PET-OMat-S (machine-learned potential) run on YAg₃AuIn (space group R3m) (remark: doubtful: the cell and its end members may not have kept one structure) finished: energy of mixing from YAg4In and YAu4In in the F-43m structure = -21.99 meV/atom